DFT results

Compound	Space group	Theory	Excess enthalpy over a mechanical mixture of Immm VB$_4$ and Immm NbB$_4$ [meV/atom]
NbVB8	C2/m	RPA@r2SCAN	28.05